DFT results

Rh-site Mo at the [11̄0] symmetric tilt Σ3 (112) grain boundary in CsCl-type RhAl, substituting on the most open Rh site, one solute atom per 0.87 nm² | DFT-r2SCAN (remark: not checked against measurements) | energy of the segregated solute minus that of the solute on a substitutional site in bulk RhAl: -0.26 eV